AuIn3As2S2 in P-4m2 (on the lattice of AgIn3As2S2) was studied in DFT-PBEsol, where its calculated E$_g$ equals 0.00 eV. Sc$_2$Y$_2$GaP$_5$ in R$\bar{3}$m, No. 166 was studied in DFT-HSE06, where its electronic density of states near the Fermi level (within about 0.2 eV) equals 0.090 states/eV per atom. Within DFT-PBEsol, Mg$_4$ZnSe$_5$ in R$\bar{3}$m, No. 166 is found to have a formation energy from the elements of -1.08 eV atom⁻¹. CoNi in Pmma, No. 51 (at 20 GPa) was studied in DFT-r2SCAN, where its volume per atom equals 9.9 A^3/atom. Zr$_4$RuRh in P4/mmm, No. 123 was studied in DFT-r2SCAN, where its unit-cell parameter a equals 3.297 angstrom, its unit cell dimension c equals 10.57 angstrom, its mass per unit volume equals 8.225 g/cm³ and its ⟨d$_{NN}$⟩ equals 2.840 angstrom. WTiO$_4$ in I4$_1$md, No. 109 (+0.8% biaxial strain in the (001) plane) was studied in DFT-r2SCAN, where its ε$_⊥$ (normal to the (001) plane) equals -0.823 %. Cu2MgSnS3Se in Cc (on the lattice of Cu2CdSnS3Se) was studied in DFT-r2SCAN, where its electronic density of states near the Fermi level (within about 0.4 eV) equals 0.341 states/eV per atom. Within DFT-PBEsol, MgHg$_3$S$_2$Se$_2$ in R3m, No. 160 (+2% biaxial strain in the (0001) plane) is found to have a reflectivity R(λ = 589 nm) of 27.58 %, an index of refraction at 589 nm of 2.975, an extinction coefficient at 589 nm of 0.795, an index of refraction at 193 nm of 2.145 and an extinction coefficient at 193 nm of 1.696. MnNi5Ag6 in Immm was studied in BLYP (remark: doubtful: it includes the strain energy of another functional's geometry), where its formation energy from the elements equals 0.32 eV atom⁻¹. Zr$_4$CN in Cmmm, No. 65 was studied in DFT-r2SCAN, where its volume per atom equals 16.7 A^3/atom. VB$_4$ in Immm, No. 71 was studied in N12, where its formation energy from the elements equals -0.40 eV atom⁻¹. MgTi$_3$Ni$_4$ in R$\bar{3}$m, No. 166 was studied in SevenNet-0 (machine-learned potential), where its C$_{44}$ equals 25.40 GPa, its isotropic Poisson ratio (VRH) equals 0.413, its longitudinal sound speed in the polycrystalline material equals 5.320 km s⁻¹, its v$_t$ (polycrystal) equals 2.047 km s⁻¹ and its elastic Debye temperature θ$_D$ equals 289.2 K.